Task: estimate the r2SCAN+rVV10 result for K2BiInI6 [No. 146].
Answer: energy above hull 54 meV/atom, cohesive energy 2.53 eV/atom, density 4.24 g/cm³ and formation energy with spin-orbit coupling -0.917 eV/atom